When Sc$_3$VO$_6$ (space group Ia-3) is calculated with HSE06, the calculated minimum direct band gap is 3.18 eV.